Mg₂ZnHgSTe₃ (Pmm2), -0.5% (001) biaxial strain by HSE06@PBE → calculated energy gap 1.32 eV
Ge₂Sc₂Te₅ (P-3m1), uniaxially strained by +0.75% along [0001] by B3LYP → calculated energy gap 1.54 eV
ordered WSe₁.₅Te₀.₅ (C2/m) by HSEsol → calculated energy gap 1.27 eV
C14 ZrMn2 (P63/mmc) by DFT-PBEsol → calculated energy gap 0.00 eV
Pb₂HfSnO₆ (P4/mmm) by DFT (r2SCAN) → calculated energy gap 2.95 eV
Tl2InI3 (Cmmm), at 1.5 GPa by PW91 → calculated energy gap 0.64 eV
SiO₂ (Pna2₁) by hybrid DFT (HSE06) → calculated energy gap 7.42 eV [experiment: SiO2 (phase not stated): band gap = 9.0 eV (indirect)]
MgZn₂Te₃ (Imm2) by DFT (r2SCAN) → calculated energy gap 2.12 eV